First-principles data

| Crystal | System | Functional | Remark | Result |
|---|---|---|---|---|
| bond-breaking step MoO2F2* → MoOF2* + O* on boron-precovered molybdenum (110), 23.2 B nm⁻² | 1.12 nm² of surface per periodic cell | optB88-vdW//rev-vdW-DF2 | the same calculation in rev-vdW-DF2 missed its lab check on clean surfaces' barriers | apparent activation barrier, referenced to the gas-phase reactant -1.21 eV |
| reaction Ru(cymene)(chd)* → Ru(chd)* + cymene* on Ru(0001) precovered with 0.6 cymene per nm² | 1.59 nm² cell, chd: 1,3-cyclohexadiene, cymene: p-cymene | r2SCAN+rVV10//rev-vdW-DF2 | the same calculation in rev-vdW-DF2 missed its lab check on clean surfaces' barriers; the barrier may be too high, as the path starts above the reactants' lowest state; any barrier to entering the layer is left out | apparent activation barrier, referenced to the gas-phase reactant -0.95 eV |
| bond-breaking step H2O* → OH* + H* on oxygen-precovered rhodium (111), 7.9 O nm⁻² | 1.01 nm² of surface per periodic cell | rev-vdW-DF2 | this method missed its lab check on clean surfaces' barriers; the barrier may be too high, as the path starts above the reactants' lowest state; the layer rearranges into a higher form than its reference, and a lower one may exist; the search may have missed a lower arrangement of the layer | apparent activation barrier, referenced to the gas-phase reactant 1.60 eV; ETS(covered) − ETS(clean), both relative to the gas phase 1.19 eV |
| reaction Cu(acac)2* → Cu(acac)* + acac* on Al-terminated θ-CuAl2(001) precovered with 3.8 CH3 per nm² | 1.83 nm² cell, acac: acetylacetonate | RPBE//rev-vdW-DF2 | the barrier may be far too high, as the path may not begin at the reactant's lowest pose; the surface itself rearranges; the layer rearranges into a higher form than its reference, and a lower one may exist; the search may have missed a lower arrangement of the layer; an earlier saddle may be higher | apparent activation barrier, referenced to the gas-phase reactant -0.67 eV |